Calculated properties

Within DFT-PBEsol, Ga$_\text{Al}$ in alpha-yttrium trialuminide (1 out of 18) is found to have a density of states within about 0.4 eV of the Fermi energy of 0.333 states/eV per atom. Within DFT (r2SCAN), v$_\text{Ge}$ (q = 0) in W$_{2}$MoGe$_{2}$Si$_{4}$ in #42 (cell size N$_{atoms}$ = 27) is found to have a density of states within about 0.4 eV of the Fermi energy of 0.360 states/eV per atom. Within MS2, Ge$_\text{C}$ in Hf$_{4}$CN$_{3}$ in #221 (1 out of 4) is found to have a density of states within about 0.4 eV of the Fermi energy of 0.291 states/eV per atom. D019 Ni$_{3}$Sn was studied in DFT-PBE, where its density of states within about 0.4 eV of the Fermi energy equals 0.759 states/eV per atom. Within DFT (r2SCAN), v$_\text{Si}$ (q = 0) (site 1 of 4) in Hf$_{2}$ZrTiSi$_{4}$ in #6 (cell size N$_{atoms}$ = 32) is found to have a density of states within about 0.4 eV of the Fermi energy of 0.431 states/eV per atom. Within DFT-PBE, ordered Zr$_{0.5}$Ti$_{0.5}$C in #166 is found to have a density of states within about 0.4 eV of the Fermi energy of 0.170 states/eV per atom. Within DFT-PBEsol, Y$_\text{Ru}$ (q = 0) in YRu$_{2}$Si$_{2}$ in #139 (cell size N$_{atoms}$ = 25) is found to have a density of states within about 0.4 eV of the Fermi energy of 0.547 states/eV per atom. Within DFT-PBEsol, TiIrO$_{4}$ in #65 is found to have a density of states within about 0.4 eV of the Fermi energy of 0.368 states/eV per atom. Within DFT-PBE, Sr5P3O12 in P-1 is found to have a density of states within about 0.4 eV of the Fermi energy of 0.096 states/eV per atom. A neutral Si interstitial in Si3GeSn2 in P3m1 (24-atom cell) was studied in DFT-PBEsol, where its density of states within about 0.4 eV of the Fermi energy equals 0.193 states/eV per atom. Within r²SCAN+SOC, Y$_\text{Th}$ in ThBiSe in #129 (1 out of 8) (remark: doubtful) is found to have a density of states within about 0.4 eV of the Fermi energy of 0.497 states/eV per atom. Within DFT (r2SCAN), yttrium tetraboride (YB$_{4}$) in #127 is found to have a density of states within about 0.4 eV of the Fermi energy of 0.101 states/eV per atom. Within BLYP, P$_\text{O}$ in Zr$_{3}$O in #167 (1 out of 8) is found to have a density of states within about 0.4 eV of the Fermi energy of 0.713 states/eV per atom. Within r²SCAN+D3(BJ), In substituting for Mg in MgSnAs2 in R3m (14.3% In) (remark: doubtful) is found to have a density of states within about 0.4 eV of the Fermi energy of 0.120 states/eV per atom. Within rev-vdW-DF2, v$_\text{N}$ (q = 0) in theta-tantalum mononitride in #187 (cell size N$_{atoms}$ = 36) (remark: doubtful) is found to have a density of states within about 0.4 eV of the Fermi energy of 0.165 states/eV per atom. Within DFT (r2SCAN), Au$_{5}$Sn in #155 is found to have a density of states within about 0.4 eV of the Fermi energy of 0.275 states/eV per atom. B20 PtAl in P213 was studied in DFT-PBE (remark: doubtful), where its density of states within about 0.4 eV of the Fermi energy equals 0.178 states/eV per atom. Within DFT (r2SCAN), Cl$_\text{S}$ (site 7 of 7) in Mo$_{2}$Ta$_{2}$S$_{7}$Se in #156 (1 out of 21) (remark: doubtful) is found to have a density of states within about 0.4 eV of the Fermi energy of 0.290 states/eV per atom. C$_\text{i}$ (q = 0) in GeSi$_{4}$C in #156 (cell size N$_{atoms}$ = 24) was studied in revPBE, where its density of states within about 0.4 eV of the Fermi energy equals 0.202 states/eV per atom. Within DFT-PBEsol, As$_\text{Ge}$ in Mn$_{2}$IrGe in #216 (1 out of 8) is found to have a density of states within about 0.4 eV of the Fermi energy of 0.708 states/eV per atom, an electron spin polarization in an energy window around E$_{F}$ of 76.44 %, a total magnetization of the cell of 25.02 μB and a maximum atom-resolved spin moment of 3.126 μB. Mo$_{3}$CrN$_{4}$ in #187 was studied in DFT-PBEsol, where its density of states within about 0.4 eV of the Fermi energy equals 0.537 states/eV per atom. Ge$_{2}$SbGaTe$_{5}$ in #156 was studied in rVV10, where its density of states within about 0.4 eV of the Fermi energy equals 0.388 states/eV per atom. Within DFT-PBEsol, InBNSb in R3m is found to have a density of states within about 0.4 eV of the Fermi energy of 0.120 states/eV per atom. Hf substituting for Ti (site 2 of 3) in Ti3Ta3Al2C4 in P3m1 (11.1% Hf) was studied in DFT-PBE, where its density of states within about 0.4 eV of the Fermi energy equals 0.315 states/eV per atom. Within DFT-PBEsol, A15 Mo$_{3}$Ir is found to have a density of states within about 0.4 eV of the Fermi energy of 1.091 states/eV per atom. Nb$_{3}$S$_{4}$ in #176 was studied in DFT (LDA), where its density of states within about 0.4 eV of the Fermi energy equals 0.450 states/eV per atom. Within GFN1-xTB (tight binding), SnSi$_{4}$C$_{3}$Ge$_{2}$ in #8 is found to have a density of states within about 0.4 eV of the Fermi energy of 0.130 states/eV per atom. caesium-I was studied in WC (remark: doubtful: the pseudopotential, basis or grid may have caused an error), where its density of states within about 0.4 eV of the Fermi energy equals 0.882 states/eV per atom. PrZn3Si2 in P6/mmm was studied in PW91 (remark: doubtful: the run may have ended in a false, metastable or unconverged electronic or spin state), where its density of states within about 0.4 eV of the Fermi energy equals 1.084 states/eV per atom, its electron spin polarization in an energy window around E$_{F}$ equals 60.77 % and its maximum atom-resolved spin moment equals 2.443 μB. Within DFT (r2SCAN), v$_\text{C}$ (q = 0) (site 2 of 3) in Nb$_{2}$Si$_{3}$C$_{5}$ in #8 (cell size N$_{atoms}$ = 30) is found to have a density of states within about 0.4 eV of the Fermi energy of 0.380 states/eV per atom. Within DFT (LDA), LiAu$_{3}$ in #69 is found to have a density of states within about 0.4 eV of the Fermi energy of 0.226 states/eV per atom. Ge substituting for Al in ThAl2 in Fd-3m (1 in 16) was studied in DFT-PBEsol, where its density of states within about 0.4 eV of the Fermi energy equals 0.812 states/eV per atom.